Calculated properties

LiYMo3O8 in P3m1; hybrid DFT (HSE06); unit-cell parameter a 5.748 Å; unit-cell edge length c 5.178 Å [experimental value: a = 5.781, c = 5.153 Å (powder diffraction)]
tetragonal Fr2SnI4 in I4/mmm; DFT (r2SCAN); volume 54.3 A^3/atom
pyroxene-type BiGaO3, (001) surface plane, 19.8 Å thin film; HISS; calculated energy band gap 3.60 eV
triclinic NiV2F12 in P-1; DFT (r2SCAN); total magnetic moment per atom 0.13 Bohr magnetons per atom
tetragonal Nb3Mn2Ru in P4/mmm, hafnium substitutional on niobium (Hf_Nb) (next to 8 Mn and 6 Nb), 1-in-12 replacement; hybrid DFT (HSE06); substitution energy E_sub -0.53 eV
tetragonal La2Pd2O5 in P42/m, gold substitutional on palladium (Au_Pd), 1-in-8 replacement; DFT (PBEsol); substitution energy E_sub 1.61 eV
hexagonal CaHg2 in P6/mmm, (11-20) surface plane, 4.9 Å thin film; DFT (r2SCAN); work function 3.45 eV
tetragonal ordered GaAs0.8Sb0.2 in I-4; DSH; calculated largest gap near EF 1.418 eV; calculated HOMO-LUMO energy gap ΔEHL 1.418 eV